DFT results

At the r²SCAN+rVV10 and r²SCAN level, Sn2P2Se6 (Pc) shows a ν of the strongest IR band of 428 cm⁻¹, an intensity of the strongest infrared line of 272 km/mol, a total infrared absorption intensity of 2668 km/mol and a highest polar LO phonon frequency of 470 cm⁻¹. At the r²SCAN+rVV10 level, CuC10N4H4S4Cl2 (P-1, no. 2) shows an average on-site harmonic force constant for copper of 140 N/m, an average on-site harmonic force constant for carbon of 695 N/m, an average on-site harmonic force constant for nitrogen of 589 N/m, an average on-site harmonic force constant for hydrogen of 232 N/m, an average on-site harmonic force constant for sulfur of 300 N/m and an average on-site harmonic force constant for chlorine of 69 N/m. At the HSE06 level, VZnF6 (P-1, no. 2) shows an electronic dielectric constant of 2.52, a refractive index (RI) of 1.59, a birefringence of 0.025, an optical reflectivity at photon energies below Eg of 0.051 and an optical polarizability of 7.89 Å³ per formula unit. According to r2SCAN, SnCuYSe2S (Cmcm, no. 63) (remark: has imaginary modes; without LO-TO splitting) has a highest Γ-point phonon frequency of 282 cm⁻¹. According to HSE06 + spin-orbit coupling, conduction-band electrons in ZrY2O5 (Pnma, no. 62) has a largest ratio of power factor to scattering time at 300 K of 3.6 ×10¹⁰ W/(m K² s), a largest ratio of power factor to scattering time at 600 K of 10 ×10¹⁰ W/(m K² s) and a largest ratio of power factor to scattering time at 900 K of 19 ×10¹⁰ W/(m K² s). At the r²SCAN+rVV10 level, Cd4TeSe3 (R3m, no. 160) shows an average on-site harmonic force constant for cadmium of 86 N/m, an average on-site harmonic force constant for tellurium of 119 N/m and an average on-site harmonic force constant for selenium of 110 N/m. According to HSE06 + spin-orbit coupling, conduction-band electrons in xenotime YPO4 has a 600 K Seebeck coefficient when doped to 1e+18 carriers per cubic centimeter of -766 μV K⁻¹, a 600 K Seebeck coefficient when doped to 1e+19 carriers per cubic centimeter of -568 μV K⁻¹, a 600 K Seebeck coefficient when doped to 1e+20 carriers per cubic centimeter of -370 μV K⁻¹ and a 600 K Seebeck coefficient when doped to 1e+21 carriers per cubic centimeter of -183 μV K⁻¹. According to r2SCAN, HoTeO3Cl (Pnma, no. 62) (at a temperature of 300 K) has a lattice thermal conductivity (κl) along [100] of 0.90 W/m-K, a LTC along the b-axis of 2.8 W/m-K and a LTC along the c-axis of 1.7 W/m-K. At the r²SCAN+U level, V4Mn2Ba3O14F2 (C2/m, no. 12) shows a phonon contribution to the Helmholtz free energy (T = 50 K) of 65 meV per atom, a phonon contribution to the Helmholtz free energy (T = 100 K) of 62 meV per atom, a phonon contribution to the Helmholtz free energy (T = 200 K) of 50 meV per atom, a phonon contribution to the Helmholtz free energy (T = 298 K) of 30 meV per atom, a phonon contribution to the Helmholtz free energy (T = 600 K) of -67 meV per atom and a phonon contribution to the Helmholtz free energy (T = 1000 K) of -252 meV per atom. At the r2SCAN level, Cu3PS4 (Pmn21) (remark: signs depend on the cell's orientation) shows an electronic term of the EO tensor element r33 of 1.35 pm/V, an electronic term of the EO tensor element r23 of -0.73 pm/V, an electronic term of the EO tensor element r42 of -0.69 pm/V, an electronic term of the EO tensor element r51 of -0.08 pm/V and an electronic term of the EO tensor element r13 of -0.09 pm/V. According to r2SCAN, NbLi3O4 (Pmn21, no. 31) has a na of 1.748, a refractive index for light polarized along the b axis of 1.724 and a nc of 1.785. At the r2SCAN level, La2Hf2O5Se2 (I4/mmm) (at 600 K) shows an ω at 50% κph accumulation (100 nm grains) of 78 cm⁻¹ and an ω at 90% κph accumulation (100 nm grains) of 322 cm⁻¹.